{"compound": "a-HfO2/a-InGaZnO4 stack", "system": "model's only In atom bonded to four O in the amorphous InGaZnO4 in a stack", "method": "PBEsol on HSE06 geometries", "remark": "atoms' shifts narrowly missed their lab check; one small model of the interface", "In 3d binding energy shift in the initial-state approximation, relative to the average binding energy in the interior of the amorphous InGaZnO4 [eV]": 0.21}
{"compound": "AlH2F adsorbed on Al/Rh-terminated RhAl(110)", "method": "detailed balance with unit sticking on rev-vdW-DF2", "remark": "this method missed its lab check on binding energies", "log10 of the thermal desorption rate constant k_des in s⁻¹ at 200 °C": -16.2, "log10 of the thermal desorption rate constant k_des in s⁻¹ at 300 °C": -10.7, "log10 of the thermal desorption rate constant k_des in s⁻¹ at 400 °C": -6.8}
{"compound": "Cl-terminated Ge(100)-(2×1), one Cl per dimer atom", "system": "etch step (*Ge)GeCl3 → *GeCl + GeCl2(g) (GeCl2 leaving; once the site has reacted with 2 Cl2), 1.28 nm² cell", "method": "HSE06-D3(BJ)//r2SCAN+rVV10 with a ωB97M-V cluster correction", "remark": "r2SCAN+rVV10 missed its lab check on barriers; includes the strain of a crowded layer", "E_act [eV]": 0.55, "activation energy of the reverse reaction, measured from the adsorbed products [eV]": 0.75}
{"compound": "an isolated pair of neutral In and Xe atoms", "system": "lowest electronic state found, relative to the separate atoms", "method": "scalar-relativistic PBE0", "remark": "not checked against measurements", "interaction potential at an internuclear distance of 2.4 Å [eV]": 2.255, "interaction potential at an internuclear distance of 2.6 Å [eV]": 1.145, "interaction potential at an internuclear distance of 2.8 Å [eV]": 0.557, "interaction potential at an internuclear distance of 3 Å [eV]": 0.249, "interaction potential at an internuclear distance of 3.25 Å [eV]": 0.069, "interaction potential at an internuclear distance of 3.5 Å [eV]": -0.001}